{"compound": "cubic InP(110)/tetragonal XeF2(101) heterojunction", "method": "r2SCAN+rVV10 with HSE06 band edges", "valence-band offset (InP minus XeF2) [eV]": 2.15, "conduction-band offset (InP minus XeF2) [eV]": -0.345}
{"compound": "tetragonal AgLaOS(001)/cubic Li3Sb(100) heterojunction", "method": "r2SCAN+rVV10 with HSE06 band edges", "valence-band offset (AgLaOS minus Li3Sb) [eV]": -1.46, "conduction-band offset (AgLaOS minus Li3Sb) [eV]": -0.0972}
{"compound": "cubic ZnGa2O4(110)/cubic PbF2(110) heterojunction", "method": "r2SCAN+rVV10 with HSE06 band edges", "valence-band offset (ZnGa2O4 minus PbF2) [eV]": -0.193, "conduction-band offset (ZnGa2O4 minus PbF2) [eV]": -1.20}
{"compound": "monoclinic Y2GeO5(20-1)/orthorhombic P(010) heterojunction", "method": "r2SCAN+rVV10 with HSE06 band edges", "valence-band offset (Y2GeO5 minus P) [eV]": -4.18, "conduction-band offset (Y2GeO5 minus P) [eV]": 1.29}
{"compound": "orthorhombic SrTa2O6(100)/cubic Ge(110) heterojunction", "method": "r2SCAN+rVV10 with HSE06 band edges", "valence-band offset (SrTa2O6 minus Ge) [eV]": -4.94, "conduction-band offset (SrTa2O6 minus Ge) [eV]": -0.811}
{"compound": "tetragonal Cu2HgSiTe4(001)/tetragonal BaO2(001) heterojunction", "method": "r2SCAN+rVV10 with HSE06 band edges", "valence-band offset (Cu2HgSiTe4 minus BaO2) [eV]": 1.90, "conduction-band offset (Cu2HgSiTe4 minus BaO2) [eV]": -1.27}
{"compound": "tetragonal BaHI(001)/hexagonal MoSe2(0001) heterojunction", "method": "r2SCAN+rVV10 with HSE06 band edges", "valence-band offset (BaHI minus MoSe2) [eV]": -0.740, "conduction-band offset (BaHI minus MoSe2) [eV]": 1.35}
{"compound": "Fm-3m MgO(100) on I-42m Cu2CdSiTe4(001)", "method": "r2SCAN+rVV10 with HSE06 band edges", "valence-band offset (MgO minus Cu2CdSiTe4) [eV]": -2.71, "conduction-band offset (MgO minus Cu2CdSiTe4) [eV]": 2.85}
{"compound": "rhombohedral TiNb3O6(10-11)/cubic LaAlO3(110) heterojunction", "method": "r2SCAN+rVV10 with HSE06 band edges", "valence-band offset (TiNb3O6 minus LaAlO3) [eV]": 2.65, "conduction-band offset (TiNb3O6 minus LaAlO3) [eV]": -0.873}
{"compound": "orthorhombic KCuO2(010)/cubic GeTe(100) heterojunction", "method": "r2SCAN+rVV10 with HSE06 band edges", "valence-band offset (KCuO2 minus GeTe) [eV]": -0.937, "conduction-band offset (KCuO2 minus GeTe) [eV]": 1.72}
{"compound": "F-43m BeTe(110) on C2/m Sb2AsS2(20-1)", "method": "r2SCAN+rVV10 with HSE06 band edges", "valence-band offset (BeTe minus Sb2AsS2) [eV]": -1.21, "conduction-band offset (BeTe minus Sb2AsS2) [eV]": 0.564}
{"compound": "tetragonal Pr2O2Te(101)/cubic Ge(111) heterojunction", "method": "r2SCAN+rVV10 with HSE06 band edges", "remark": "4f levels left out", "valence-band offset (Pr2O2Te minus Ge) [eV]": 0.0137, "conduction-band offset (Pr2O2Te minus Ge) [eV]": 1.59}
{"compound": "rhombohedral CaCN2(01-12)/tetragonal CuGaS2(110) heterojunction", "method": "r2SCAN+rVV10 with HSE06 band edges", "valence-band offset (CaCN2 minus CuGaS2) [eV]": -1.51, "conduction-band offset (CaCN2 minus CuGaS2) [eV]": 1.16}
{"compound": "cubic LaP(100)/monoclinic Ga2O3(100) heterojunction", "method": "r2SCAN+rVV10 with HSE06 band edges", "valence-band offset (LaP minus Ga2O3) [eV]": 4.10, "conduction-band offset (LaP minus Ga2O3) [eV]": 0.00978}
{"compound": "R-3 CaSnO3(01-12) on Fm-3m CaF2(110)", "method": "r2SCAN+rVV10 with HSE06 band edges", "valence-band offset (CaSnO3 minus CaF2) [eV]": 2.65, "conduction-band offset (CaSnO3 minus CaF2) [eV]": -2.04}
{"compound": "cubic PbSe(100)/cubic BaS(100) heterojunction", "method": "r2SCAN+rVV10 with HSE06 band edges", "valence-band offset (PbSe minus BaS) [eV]": 1.57, "conduction-band offset (PbSe minus BaS) [eV]": -1.18}